Compound	Space group	Case	Functional	E_surf [J/m2]
Ti3Ru	Immm	(010) surface, 8.9 Å film	DFT (r2SCAN)	2.19